With r2SCAN+rVV10, we obtain for tricarbonyl(trimethylenemethane)ruthenium adsorbed on a full inhibitor layer of 3-hexyne (bound by hexyne → C6H9* + ½ H2; 3.4 per nm²), less one molecule per cell, on clean W(110) (surface cell area 1.48 nm²) a shortest distance from the molecule's C to the surface's W of 2.29 Å, a height of the precursor's Ru above the undisturbed layer's top heavy atom of 0.4 Å and a net Bader charge of the adsorbed molecule of -1.32 e.